First-principles data

[r²SCAN+rVV10] FeTlAs (space group Cmme): enthalpy of formation = -0.06 eV/atom
[r2SCAN] Ti₃VFe₅Al (space group #166): enthalpy of formation = -0.23 eV/atom